crystal & space group & case & method & remark & result \\
\hline
the reaction H2* → 2 H* on Ru(0001) precovered with 2.0 tmm per nm² & - & 1.02 nm² cell, tmm: trimethylenemethane & rev-vdW-DF2 & - & r‡(H–H), breaking bond 1.11 Å; TS imaginary mode frequency with a frozen slab (absolute value) 620 1/cm; net Bader charge on the adsorbate in the activated complex -0.14 e \\
reaction IrCp(CO)2* → Ir(CO)2* + (Cp)* on Si-terminated IrSi(011) (axes b < a < c) & - & - & r²SCAN+rVV10//rev-vdW-DF2 & this method puts whole depositions too far uphill & energy change of the surface reaction, each species adsorbed on its own -1.03 eV \\
α-gallium mononitride & - & vacancy–F complex (VGa–FN), charge 0, spin 1/2, about C1 symmetry & DD-PBE0 on HSE06 geometries & - & net spin magnetization summed over all F sites 0.00 electrons; net spin magnetization summed over all Ga sites -0.01 electrons; net spin magnetization summed over all N sites 1.01 electrons \\
EtSH adsorbed on bare α-Al2O3(0001) & - & coverage 0.73 per nm², intact & r²SCAN+rVV10 & not checked against measurements & energy of adsorption, negative when adsorption is favorable -1.42 eV \\
gaseous MoCp2Me2 & - & name: bis(cyclopentadienyl)dimethylmolybdenum & binary-encounter-Bethe (BEB) theory on Hartree-Fock orbitals with an ωB97M-V threshold & not checked against measurements; Hartree-Fock's electronic state may differ from DFT's & Maxwellian electron-impact ionization rate coefficient at T$_e$ = 2 eV 2.3e-15 m³/s; Maxwellian electron-impact ionization rate coefficient at T$_e$ = 3 eV 1.2e-14 m³/s; Maxwellian electron-impact ionization rate coefficient at T$_e$ = 5 eV 5.9e-14 m³/s; Maxwellian electron-impact ionization rate coefficient at T$_e$ = 10 eV 2.6e-13 m³/s \\
aqueous cleavage of the Si-O bond of Si(OH)2-O in the ring Si(OH)2O(Si(OH)2O)2 (a cluster model of strained SiO2) by H3PO4 & - & 3 further explicit waters, etchant at 1 mol/L, an alternative to the lowest path found, associative path & ωB97M-V/C-PCM//B3LYP-D4 & this method missed its lab check & Δ‡G at 25 °C (greatest increase from the reactants or any preceding local minimum) 77.1 kJ/mol \\
free pair of neutral silver and indium atoms & - & lowest electronic state found, relative to the separate atoms & scalar-relativistic CCSD(T) & not checked against measurements & interaction energy at a separation of 1.5 Å 30.12 eV; interaction energy at a separation of 1.6 Å 18.83 eV; interaction energy at a separation of 1.8 Å 6.673 eV; interaction energy at a separation of 2 Å 1.477 eV; interaction energy at a separation of 2.2 Å -0.718 eV; interaction energy at a separation of 2.4 Å -1.589 eV \\
α-quartz SiO2 & P3221 & B on Si's site next to interstitial H, net spin 1 μB at charge +1 and 0 μB at charge 0 & DD-r²SCAN & - & mass-weighted atomic displacement between the relaxed +1 and 0 charge states 4.90 amu^½ Å; maximum ionic displacement between the +1 and 0 charge states 0.69 Å \\
monoclinic HfO2(010) between Pt(111) electrodes & - & Hf atom (bonded to 5 O at 1.96 to 2.69 Å and 1 Pt at 2.62 Å; 2.5 Å into the monoclinic HfO2(010) from the electrode's outer plane) in a stack & r²SCAN ΔSCF & atoms' shifts narrowly missed their lab check; one small model of the interface; the shift's zero is unsure by a few tenths of an eV; the frozen core made Hf's shifts 21% too large in test molecules & Hf 4f peak shift towards higher binding energy from the average position in monoclinic HfO$_2$(010) at 3 to 5.5 Å from the metal surface -0.74 eV \\
CaNi$_2$Zn$_3$ & P6/mmm & r2SCAN structure & LAK & - & Fermi velocity averaged over the Fermi surface 5.25 ×10⁵ m/s \\
NiSi(010) surface step CH$_3$Cl(ad) → CH$_3$(ad) + Cl(ad) (Ni/Si-terminated, cell edges b < a < c) & - & - & harmonic transition-state theory on optB88-vdW//rev-vdW-DF2 & the same calculation in rev-vdW-DF2 missed its lab check on barriers & log10 of the forward rate constant in s⁻¹ at 200 °C 7.3; log10 of the forward rate constant in s⁻¹ at 300 °C 8.5; log10 of the forward rate constant in s⁻¹ at 400 °C 9.3; base-10 logarithm of the per-site reverse rate constant in s⁻¹ at 300 °C and unit coverages -8.8; log₁₀ of the surface reaction probability per collision from the gas phase at 300 °C -3.2 \\
the reaction Al(CH2CHCH2)Cl2* → AlCl2* + CH2CHCH2* on Al/Ni-terminated NiAl(110) & - & - & rev-vdW-DF2 & this method puts whole depositions too far uphill & energy change of the surface reaction, each species adsorbed on its own 0.15 eV \\
gas-phase dissociation TiCp(OH)2 → Ti(OH)2 + Cp & - & - & r²SCAN-D4//ωB97X-D3(BJ) & not checked against measurements & BDE at 0 K 4.00 eV \\
amorphous ternary oxide containing gallium and zinc in a mole ratio of 1 to 1 & - & O atom (bonded to 2 Ga and 1 Zn; 2.91 Å from the defect) at an O vacancy holding one H (charge -1; as H on metal; the missing O was bonded to 2 Ga and 1 Zn; nearest metals Ga at 1.9 Å, Zn at 1.9 Å, Ga at 2.4 Å, Zn at 3.2 Å and Ga at 3.3 Å) & r²SCAN & such values missed their lab check; a learned potential made the glass; metals trap two of the electrons, and in HSE06 such forms are almost never as stable as charge +1 & ¹⁷O quadrupolar coupling constant C_Q 5.87 MHz; EFG asymmetry parameter η 0.73 \\
O interstitial defect in amorphous InGaZnO$_4$, cooling rate = 270 K/ps & - & at a site where it rests at charge 0 as a peroxide ion, with O bonded to Zn at 2.00 Å, In at 2.07 Å, Ga at 2.30 Å, and O bonded to Ga at 1.95 Å, In at 2.31 Å, In at 2.56 Å, Fermi level at the conduction band minimum, against ½O2 & HISS & a learned potential made the glass; not checked against measurements, and a related check on crystals missed; a single hole may be bound too weakly; one site in one model & formation energy at charge -1 -0.02 eV \\
gaseous GaCl3(NCMe) & - & name: (acetonitrile)trichlorogallium & ωB97X-D3(BJ) & - & zero-point vibrational energy (ZPVE) 1.401 eV \\
clean TiN(100) & - & reaction [C2H5O]* + HfCl4 → Cl* + [C2H5O]HfCl3 at a full inhibitor layer of ethanol (bound by EtOH → C2H5O* + ½ H2; 6.7 per nm²), less one molecule per cell,, 1.78 nm² cell, gas at 10 Pa & transition-state theory on r²SCAN+rVV10 & not checked against measurements; from a constrained structure, not a true saddle; the constraint may raise the top; the products lie above the transition state; with estimated vibrations & Arrhenius activation energy for reaction from the adsorbed state (250 °C) 0.21 eV; log10 of the pre-exponential factor for the reaction from the adsorbed state in s⁻¹ at 250 °C 12.7; log k (base 10, k in s⁻¹) for the surface reaction from the adsorbed state at 250 °C 10.7; log10 of the fraction of impinging molecules that react at 250 °C -1.8 \\
gaseous Ru(OAc)2 & - & - & ωB97M-V//PBE0-D3(BJ) & - & energy of the broken-symmetry singlet relative to the triplet 33.0 kJ/mol \\
P$_3$Ti$_4$ & I$\bar{4}$3d & r2SCAN structure & PBEsol & - & Fermi velocity averaged over the Fermi surface 2.93 ×10⁵ m/s \\
dissociation of rearranged NbH$_4$⁺ into NbH$_3$⁺ and H in the gas phase & - & - & ωB97M-V//ωB97X-D3(BJ) & not checked against measurements & E$_{diss}$ at 0 K 3.04 eV \\
bare NiO(100) & - & etch step *OH + *OH → *O + H2O(g) (H2O forming from OH and a neighbouring OH; once the site has reacted with 2 HCl), 1.38 nm² cell & HSE06-D3(BJ)//r²SCAN+rVV10 & not checked against measurements; no Hubbard U & energy of the desorbed gaseous product relative to its adsorbed state -0.09 eV \\
CH$_3$CH* dissociation to CH$_2$CH* + H* at the (111) surface of platinum & - & - & harmonic transition-state theory on RPBE//rev-vdW-DF2 & - & log10 of the forward rate constant in s⁻¹ at 200 °C 6.0; log10 of the forward rate constant in s⁻¹ at 300 °C 7.2; log10 of the forward rate constant in s⁻¹ at 400 °C 8.1; base-10 logarithm of the per-site reverse rate constant in s⁻¹ at 300 °C and unit coverages 6.3 \\
free pair of neutral xenon and hafnium atoms & - & lowest electronic state found, head-on collision, by centre-of-mass energy & scalar-relativistic CCSD(T) & not checked against measurements; lacks spin-orbit coupling, which matters here & distance of closest approach at 1 eV 2.620 Å; distance of closest approach at 3 eV 2.299 Å; distance of closest approach at 10 eV 1.951 Å; distance of closest approach at 30 eV 1.632 Å; distance of closest approach at 100 eV 1.294 Å \\
WSi2 & I4/mmm & free-standing 0.59 nm thick (101) film, 6 atomic layers, both faces Si-terminated and cut 0.99 Å above the next W layer & RPBE on rescaled r²SCAN geometries & - & DOS at E$_F$ 0.778 states/(eV atom) \\